With r2SCAN+SOC, we obtain for WNb$_2$TaP$_4$ in Pmm2 a mean atomic volume of 15.5 Å³/atom.
With r2SCAN+SOC, we obtain for Ag$_4$TiY in Cmmm a magnetic moment of 0.20 μ_B/atom.
With HSE12+SOC, we obtain for Zn5S2Se2Te in R3m (+1.5% biaxial strain in the (10-10) plane) a mean atomic volume of 23.3 Å³/atom.
With TM, we obtain for Al$_4$RhNbTi$_2$ in Pmmm (remark: doubtful: it includes the strain energy of another functional's geometry) a formation energy per atom of -0.51 eV/atom.
With DFT-r2SCAN, we obtain for Sn$_2$InMgBa in I$\bar{4}$m2 a lowest q = 0 optical phonon frequency ν$_{opt}$ (minus sign if imaginary) of 44.20 cm⁻¹.
With DFT-HSE06, we obtain for SnSi$_4$C in Imm2 (P = 8 GPa) a calculated VBM–CBM gap of 0.00 eV.
Calculations on ZrMg$_2$O$_4$ in Imma with vdW-DF yield a formation energy per atom of -3.30 eV/atom.
Calculations on infinite-layer CuSrO$_2$ in P4/mmm with WC yield a D(E) averaged from about 0.2 eV below to about 0.2 eV above E$_F$ of 0.177 states/eV per atom and an average Fermi velocity of 6.823 10⁵ m/s.